Task: estimate the PBEsol ΔSCF on r²SCAN+rVV10 geometries result for an O atom (bonded to H and C, and to Ru of the surface) of intact adsorbed CF3COOH on bare Ru(0001) slab (coverage 0.99 per nm²) (remark: not checked against measurements).
Answer: core-level O 1s binding-energy shift (relative to O bonded to H and C in gaseous CF3COOH, after adding the adsorbate-free surface's work function) -3.57 eV

Q: What does r²SCAN ΔSCF give for an O atom (neighbours Ga at 1.76 Å (which has 4 O), Ga at 1.79 Å (4 O)) in underdense amorphous InGaZnO$_{4}$ of density 5.53 g/cm³ (defect-free, quenched sample 5) (remark: not checked against measurements; a learned potential made the glass)?
A: The core-level O 1s binding-energy shift (relative to its element's mean in the defect-free film) is -0.67 eV.

Q: What does HSE06 ΔSCF on r²SCAN+rVV10 geometries give for an O atom (in C3H10NOSi; bonded to H and Si; accepting an H bond from O, donating an H bond to O) of the adsorbed product of the step O-SiMe2(NMe2)* + H2O → O-SiMe(NMe2)(OH)* + CH4 (earlier: SiMe2(NMe2)2 binds at O-H and loses NMe2 as HNMe2) on (101) surface of α-cristobalite SiO$_{2}$ with a single-silanol density of 4.9 nm⁻² (coverage 0.61 per nm²) (remark: not checked against measurements; the product may have lower forms)?
A: The core-level O 1s binding-energy shift (relative to O bonded to 2 H in gaseous H2O) is -1.74 eV.

Q: What does LAK ΔSCF on r²SCAN geometries give for an O atom (neighbours In at 2.03 Å (which has 5 O), In at 2.07 Å (6 O), In at 2.09 Å (5 O)) in amorphous indium gallium zinc oxide with an atomic ratio of In:Ga:Zn = 3:2:1 (defect-free, quenched sample 1) (remark: not checked against measurements; a learned potential made the glass)?
A: The core-level O 1s binding-energy shift (relative to its element's mean in the defect-free film) is -0.45 eV.

Q: What does LAK ΔSCF on r²SCAN geometries give for an O atom (neighbours Ga at 1.87 Å (which has 4 O), Zn at 1.95 Å (4 O), In at 2.15 Å (6 O), In at 2.24 Å (6 O)) in amorphous indium gallium zinc oxide with an atomic ratio of In:Ga:Zn = 1:3:2 (defect-free, quenched sample 2) (remark: not checked against measurements; a learned potential made the glass)?
A: The core-level O 1s binding-energy shift (relative to its element's mean in the defect-free film) is 0.20 eV.

Task: estimate the HSE06 ΔSCF result for an O atom (bonded to 3 Hf at 1.97 to 2.17 Å; 2.1 Å from the defect's centre; 2.2 Å into the amorphous HfO2 from the interface) at an O vacancy (charge 0; 4.1 Å into the amorphous HfO2 from the interface) in a stack of amorphous HfO$_{2}$/amorphous Al$_{2}$O$_{3}$ heterostructure (remark: atoms' shifts narrowly missed their lab check; one small model of the interface).
Answer: core-level O 1s binding-energy shift (relative to the mean line inside the amorphous HfO2 without the defect) 0.38 eV

Task: estimate the HSE06 ΔSCF on r²SCAN geometries result for an O atom (neighbours Ga at 1.86 Å (which has 4 O), Ga at 2.06 Å (4 O), In at 2.18 Å (6 O), In at 2.33 Å (6 O); 2.35 Å from the defect) at an O vacancy (charge 0; the missing O was bonded to 1 In and 2 Ga; nearest metals Ga at 1.6 Å, In at 1.7 Å, Ga at 2.4 Å, Zn at 2.6 Å and In at 3.4 Å) in amorphous indium gallium zinc oxide with an atomic ratio of In:Ga:Zn = 3:1:1 (remark: not checked against measurements; a learned potential made the glass).
Answer: core-level O 1s binding-energy shift (relative to its element's mean in the defect-free film) 0.53 eV

Q: What does HSE06 ΔSCF give for an O atom (bonded to 2 Si at 1.61 to 1.62 Å with an angle of 156°; 3.7 Å from the defect's centre; 2.1 Å into the amorphous SiO2 from the interface) at a Si dangling bond (backed by three Si) (charge 0; spin moment 1 μB; 0.9 Å into the Si from the interface) in a stack of SiO2 on Si(001) under 1.5% biaxial tension (remark: atoms' shifts narrowly missed their lab check; one small model of the interface; the mean of any spin-split line)?
A: The core-level O 1s binding-energy shift (relative to the same atom without the defect) is 0.03 eV.

Q: What does r²SCAN ΔSCF give for an O atom (neighbours Ga at 1.92 Å (which has 5 O), Ga at 1.94 Å (6 O), Ga at 1.96 Å (5 O); 3.09 Å from the defect) at an O vacancy holding one H (charge +1; as H on metal; the missing O was bonded to 3 Ga; nearest metals Ga at 1.7 Å, Ga at 1.8 Å, Ga at 2.4 Å, Ga at 3.0 Å and Ga at 3.1 Å) in non-crystalline Ga$_{2}$O$_{3}$ (remark: not checked against measurements; a learned potential made the glass; includes a lasting rearrangement of the glass; without the cell's charged background, about 0.2 eV higher per unit of positive charge)?
A: The core-level O 1s binding-energy shift (relative to its element's mean in the defect-free film) is -1.04 eV.

Task: estimate the HSE06 ΔSCF on r²SCAN geometries result for Na incorporated on the Al sublattice in α-Al$_{2}$O$_{3}$ (R$\bar{3}$c) (charge -2, atom: O with 3 Al at 1.77 to 1.87 Å and 1 Na at 2.04 Å, 2.0 Å from the defect) (remark: such values missed their lab check).
Answer: core-level O 1s binding-energy shift (relative to the perfect crystal) -1.75 eV

Q: What does HSE06 ΔSCF on r²SCAN geometries give for an O atom (neighbours Zn at 1.97 Å (which has 3 O), Zn at 1.99 Å (4 O), In at 2.12 Å (6 O), Zn at 2.15 Å (4 O); H at 2.24 Å; 2.04 Å from the defect) at an O vacancy holding one H (charge -1; as H on metal; the missing O was bonded to 4 Zn; nearest metals Zn at 1.5 Å, Zn at 1.7 Å, In at 2.1 Å, Zn at 2.7 Å and Zn at 3.3 Å) in amorphous indium gallium zinc oxide with an atomic ratio of In:Ga:Zn = 1:1:4 (remark: not checked against measurements; a learned potential made the glass; it may ionize in a larger cell; metals trap two of the electrons, and in HSE06 such forms are almost never as stable as charge +1; without the cell's charged background, about 0.2 eV higher per unit of positive charge)?
A: The core-level O 1s binding-energy shift (relative to its element's mean in the defect-free film) is -0.88 eV.

Q: What does HSE06 ΔSCF on r²SCAN+rVV10 geometries give for an O atom (in CO2; bonded to C; accepting 2 H bonds from N) of reacted CO2 (turned into CH2NO2 (with NH2 from the slab, on Si)) on a-Si$_{3}$N$_{4}$ surface at coverages of 4.3 nm⁻² for NH$_{2}$ and 4.3 nm⁻² for NH (coverage 0.86 per nm²) (remark: not checked against measurements; one small patch, and a learned potential made the glass; the surface is metastable, as it has a lower form; other products may be lower)?
A: The core-level O 1s binding-energy shift (relative to O bonded to C in gaseous CO2) is -5.21 eV.

Task: estimate the LAK ΔSCF on r²SCAN geometries result for an O atom (bonded to 2 Hf at 1.98 to 2.04 Å and 1 Ti at 2.22 Å; 2.2 Å into the amorphous HfO2 from the electrode's outer plane) in a stack of amorphous HfO2 between TiN(001) electrodes (remark: atoms' shifts narrowly missed their lab check; one small model of the interface; the stack has a lower, rebuilt form; the shift's zero is unsure by a few tenths of an eV).
Answer: core-level O 1s binding-energy shift (relative to the mean line 3 to 5.5 Å from the metal in the amorphous HfO2) -0.34 eV

Q: What does HSE06 ΔSCF on r²SCAN+rVV10 geometries give for an O atom (in ClMoO2; bonded to Mo; one of 2 alike) of the adsorbed product of the step O-H* + MoO2Cl2 → O-MoO2Cl* + HCl on AlN(10$\bar{1}$0) with 1 ML of OH on Al and 1 ML of H on N (1 ML = one per top-layer atom of that element) (coverage 1.08 per nm²) (remark: not checked against measurements; the surface is metastable, as it has a lower form; the product may have lower forms)?
A: The core-level O 1s binding-energy shift (relative to O bonded to Mo in gaseous MoO2Cl2) is -2.66 eV.

Task: estimate the PBEsol ΔSCF on r²SCAN geometries result for a vacancy of O next to a vacancy of O in wurtzite ZnO (P63mc) (charge +2, atom: O with 4 Zn at 1.89 to 2.03 Å, 3.2 Å from the defect) (remark: such values missed their lab check).
Answer: core-level O 1s binding-energy shift (relative to the perfect crystal) 0.87 eV

Q: What does r²SCAN ΔSCF on r²SCAN+rVV10 geometries give for an O atom (in MoO2; bonded to Mo) of the adsorbed product of the step MoO2Cl* → MoO2* + Cl* (earlier: MoO2Cl2 dissociates at its bond to Cl) on bare Cu(111) slab (coverage 1.14 per nm²) (remark: not checked against measurements; the product may have lower forms)?
A: The core-level O 1s binding-energy shift (relative to O bonded to Mo in gaseous MoO2Cl2, after adding the adsorbate-free surface's work function) is -4.43 eV, the initial-state part of the O 1s shift (relative to O bonded to Mo in gaseous MoO2Cl2, after adding the adsorbate-free surface's work function) is -1.51 eV and the final-state (screening) part of the O 1s shift (relative to O bonded to Mo in gaseous MoO2Cl2, after adding the adsorbate-free surface's work function) is -2.92 eV.

Q: What does HSE06 ΔSCF on r²SCAN geometries give for an O atom (neighbours Ga at 2.02 Å (which has 4 O), Zn at 2.03 Å (4 O), In at 2.14 Å (5 O), In at 2.15 Å (5 O); 2.39 Å from the defect) at an O vacancy (charge 0; the missing O was bonded to 1 In, 1 Ga and 2 Zn; nearest metals Ga at 1.7 Å, In at 1.8 Å, Zn at 1.9 Å, Zn at 2.8 Å and Zn at 2.9 Å) in amorphous indium gallium zinc oxide with an atomic ratio of In:Ga:Zn = 5:1:6 (remark: not checked against measurements; a learned potential made the glass)?
A: The core-level O 1s binding-energy shift (relative to its element's mean in the defect-free film) is 0.46 eV.

Task: estimate the r²SCAN ΔSCF result for an O atom (neighbours Ga at 1.85 Å (which has 4 O), Ga at 1.94 Å (6 O), Ga at 1.96 Å (5 O); 3.19 Å from the defect) at an O vacancy holding one H (charge +1; as H on metal; the missing O was bonded to 1 In and 3 Ga; nearest metals Ga at 2.0 Å, In at 2.3 Å, Ga at 2.4 Å, Ga at 2.9 Å and In at 3.6 Å) in amorphous In-Ga oxide (In:Ga = 1:5) (remark: not checked against measurements; a learned potential made the glass; without the cell's charged background, about 0.2 eV higher per unit of positive charge).
Answer: core-level O 1s binding-energy shift (relative to its element's mean in the defect-free film) 0.25 eV

Q: What does PBEsol ΔSCF on r²SCAN geometries give for interstitial H next to an O-site vacancy in monoclinic HfO$_{2}$ (charge -1, on the O site with 4 Hf at 2.14 to 2.25 Å, atom: O with 4 Hf at 2.09 to 2.28 Å, 2.2 Å from the defect) (remark: such values missed their lab check)?
A: The core-level O 1s binding-energy shift (relative to the same site in the perfect crystal) is -0.48 eV and the core-level O 1s binding-energy shift (relative to the mean over O's sites in the perfect crystal) is -0.25 eV.

Task: estimate the r²SCAN ΔSCF on HSE06 geometries result for an O atom (bonded to 2 Si at 1.63 Å with an angle of 135°; 4.8 Å from the defect's centre; 4.0 Å into the amorphous SiO2 from the interface) at an O vacancy (charge 0; 3.5 Å into the amorphous SiO2 from the interface) in a stack of monoclinic HfO2(001) on amorphous SiO2 (remark: atoms' shifts narrowly missed their lab check; one small model of the interface; includes this model's interface dipole).
Answer: core-level O 1s binding-energy shift (relative to the mean line inside the monoclinic HfO2 without the defect) 1.82 eV

Q: What does PBEsol ΔSCF on HSE06 geometries give for an O atom (bonded to 2 Si at 1.61 Å with an angle of 144°; 5.7 Å into the amorphous SiO2 from the interface) in a stack of SiO$_{2}$ on Si$_{0.75}$Ge$_{0.25}$(001) pseudomorphic to Si (remark: atoms' shifts narrowly missed their lab check; one small model of the interface; the alloy is an ordered stand-in)?
A: The core-level O 1s binding-energy shift (relative to the mean line inside the amorphous SiO2) is 0.00 eV, the initial-state part of the O 1s shift (relative to the mean line inside the amorphous SiO2) is -0.06 eV and the final-state (screening) part of the O 1s shift (relative to the mean line inside the amorphous SiO2) is 0.06 eV.

Task: estimate the LAK ΔSCF on r²SCAN geometries result for an O atom (neighbours In at 2.08 Å (which has 6 O), In at 2.10 Å (5 O), In at 2.23 Å (3 O); 2.43 Å from the defect) at an O vacancy holding one H (charge -1; as H on metal; the missing O was bonded to 3 In; nearest metals In at 1.5 Å, In at 2.1 Å, In at 2.4 Å, Zn at 2.4 Å and In at 3.6 Å) in amorphous indium-zinc oxide (2:1 In:Zn) (remark: not checked against measurements; a learned potential made the glass; it may ionize in a larger cell; metals trap two of the electrons, and in HSE06 such forms are almost never as stable as charge +1; includes a lasting rearrangement of the glass; without the cell's charged background, about 0.2 eV higher per unit of positive charge).
Answer: core-level O 1s binding-energy shift (relative to its element's mean in the defect-free film) -0.68 eV

Q: What does PBEsol ΔSCF on r²SCAN geometries give for an O-site vacancy next to As incorporated on the Ge sublattice in rutile GeO$_{2}$ (P4$_{2}$/mnm) (charge +1, atom: O with 1 As at 1.90 Å and 2 Ge at 1.90 to 1.97 Å, 1.9 Å from the defect) (remark: such values missed their lab check)?
A: The core-level O 1s binding-energy shift (relative to the perfect crystal) is 0.32 eV.

Q: What does r²SCAN ΔSCF on HSE06 geometries give for an O atom (bonded to 1 Si at 1.68 Å, 1 Zr at 2.06 Å and 1 Hf at 2.26 Å; 2.1 Å from the defect's centre; 0.1 Å into the amorphous SiO2 from the interface) at an O vacancy (charge -1; spin moment 1 μB; 0.3 Å into the orthorhombic Hf0.5Zr0.5O2 from the interface) in a stack of orthorhombic Hf0.5Zr0.5O2(100) on amorphous SiO2 (remark: atoms' shifts narrowly missed their lab check; one small model of the interface; the alloy is an ordered stand-in; the mean of any spin-split line; includes this model's interface dipole)?
A: The core-level O 1s binding-energy shift (relative to the mean line inside the orthorhombic Hf0.5Zr0.5O2 without the defect) is -0.14 eV.

Task: estimate the HSE06 ΔSCF result for an O atom (bonded to 4 Al at 1.81 to 1.99 Å; 3.9 Å from the defect's centre; 3.2 Å into the amorphous Al2O3 from the interface) at an O vacancy (charge +2; 5.8 Å into the amorphous Al2O3 from the interface) in a stack of Al2O3 on cation-terminated In0.5Ga0.5As(001) (remark: atoms' shifts narrowly missed their lab check; one small model of the interface; the alloy is an ordered stand-in; atoms move off their sites).
Answer: core-level O 1s binding-energy shift (relative to the same atom without the defect) 1.45 eV

Q: What does LAK ΔSCF on r²SCAN geometries give for an O atom (of a hydroxyl; neighbours Zn at 2.03 Å (which has 4 O), In at 2.16 Å (5 O), In at 2.41 Å (6 O); H at 1.019 Å; 1.02 Å from the defect) at interstitial H (charge +1; as a hydroxyl; nearest metals Zn at 2.4 Å, Zn at 2.4 Å, In at 2.7 Å, In at 2.8 Å and In at 2.8 Å) in amorphous indium gallium zinc oxide with an atomic ratio of In:Ga:Zn = 2:1:3 (remark: a learned potential made the glass; without the cell's charged background, about 0.2 eV higher per unit of positive charge)?
A: The core-level O 1s binding-energy shift (relative to its element's mean in the defect-free film) is 0.99 eV.

Task: estimate the HSE06 ΔSCF on r²SCAN geometries result for an O atom (neighbours Ga at 1.88 Å (which has 4 O), Zn at 1.95 Å (4 O), Zn at 1.99 Å (4 O)) in amorphous gallium-zinc oxide (1:2 Ga:Zn) (defect-free, quenched sample 2) (remark: not checked against measurements; a learned potential made the glass).
Answer: core-level O 1s binding-energy shift (relative to its element's mean in the defect-free film) -0.62 eV

Task: estimate the HSE06 ΔSCF on r²SCAN+rVV10 geometries result for an O atom (in ClMoO2; bonded to Mo, and to La of the surface; accepting an H bond from O) of the adsorbed product of the step O-H* + MoO2Cl2 → O-MoO2Cl* + HCl on hydroxylated h-La$_{2}$O$_{3}$(0001) with 10.0 OH nm⁻² (coverage 0.83 per nm²) (remark: its lab check passed, but had no case like this; one of several forms of this termination; the surface is metastable, as it has a lower form; the substrate's O line converged slowly; the product may have lower forms; a little less sure, as it converged slowly).
Answer: core-level O 1s binding-energy shift (relative to the substrate's own line) 2.30 eV

Task: estimate the r²SCAN ΔSCF result for an O atom (neighbours Ga at 1.86 Å (which has 4 O), In at 2.06 Å (5 O), In at 2.17 Å (3 O); 3.22 Å from the defect) at an O vacancy (charge 0; the missing O was bonded to 3 In; nearest metals In at 1.4 Å, In at 2.1 Å, In at 2.2 Å, In at 3.2 Å and In at 3.6 Å) in amorphous indium gallium zinc oxide with an atomic ratio of In:Ga:Zn = 10:1:1 (remark: not checked against measurements; a learned potential made the glass).
Answer: core-level O 1s binding-energy shift (relative to its element's mean in the defect-free film) 0.53 eV

Task: estimate the PBEsol ΔSCF on r²SCAN geometries result for an O-on-N antisite defect next to a N-on-O antisite defect in sinoite (N$_{2}$OSi$_{2}$) (charge 0, atom: O with 3 Si at 1.73 to 1.91 Å, part of the defect) (remark: such values missed their lab check).
Answer: core-level O 1s binding-energy shift (relative to the perfect crystal) 1.74 eV

Q: What does r²SCAN ΔSCF give for an O atom (neighbours In at 2.05 Å (which has 5 O), In at 2.08 Å (5 O), In at 2.20 Å (6 O); 2.98 Å from the defect) at an O vacancy (charge +2; the missing O was bonded to 1 In, 1 Ga and 2 Zn; nearest metals Zn at 2.0 Å, Zn at 2.3 Å, In at 2.6 Å, Ga at 2.6 Å and In at 3.3 Å) in amorphous indium gallium zinc oxide with an atomic ratio of In:Ga:Zn = 3:1:2 (remark: not checked against measurements; a learned potential made the glass; without the cell's charged background, about 0.2 eV higher per unit of positive charge)?
A: The core-level O 1s binding-energy shift (relative to its element's mean in the defect-free film) is -0.47 eV.

Task: estimate the HSE06 ΔSCF on r²SCAN geometries result for an O atom (of a hydroxyl; neighbours In at 2.20 Å (which has 5 O), In at 2.24 Å (6 O), In at 2.35 Å (6 O); H at 0.990 Å; 0.99 Å from the defect) at interstitial H (charge -1; as a hydroxyl; nearest metals In at 2.6 Å, In at 2.7 Å, In at 2.8 Å, In at 2.9 Å and In at 3.0 Å) in non-crystalline In$_{2}$O$_{3}$ (remark: a learned potential made the glass; metals trap two of the electrons, and in HSE06 such forms are almost never as stable as charge +1; includes a lasting rearrangement of the glass; without the cell's charged background, about 0.2 eV higher per unit of positive charge).
Answer: core-level O 1s binding-energy shift (relative to its element's mean in the defect-free film) 1.47 eV